Compound	Case	Method	Remark	a_iso (1H, atom with the most spin, q = 0) [MHz]
near-interfacial H_i defect in an a-Al₂O₃/a-InGaZn₄O₇ stack	3.9 Å inside a-InGaZn₄O₇ from interface 2, coordinated by 1 O (q = +1) or by 1 In and 1 Zn (q = -1)	HSE	one site in one model; this method missed its lab check	1258.6
near-interfacial H_i defect in an a-Al₂O₃/a-InGa₃Zn₂O₈ stack	amorphous InGa₃Zn₂O₈ layer, 0.6 Å away from interface 1, bonded to 1 oxygen when the charge is +1 and to 1 zinc when it is -1	HSE	one site in one model; this method missed its lab check	1176.1